First-principles data

K2Am2Ti3O10 (Fmm2)
functional: r2SCAN
net magnetization: 0.63 T

CrRh4Ir (Cmmm)
functional: r2SCAN
local magnetic moment on Cr: 2.45 μ_B
local magnetic moment on Ir: -0.26 μ_B